crystal & system & theory & remark & Fermi-referenced Ir 4f7/2 XPS binding energy calibrated to a single measured peak [eV] & EB(Ir 4f7/2) − EB(substrate Ir 4f7/2) [eV] \\
\hline
Ir(111) with one fcc-bound O atom per four top-layer Ir atoms (2×2 periodicity) & surface Ir atom (bonded to 9 Ir, and to N of the adsorbate; 1.1 Å below the adsorbate-free surface's top heavy atom) beside intact adsorbed HNMe2, at a coverage of 0.98/nm² & RPBE ΔSCF on r2SCAN+rVV10 geometries & its lab check passed, but had no case like this & 60.48 & -0.33 \\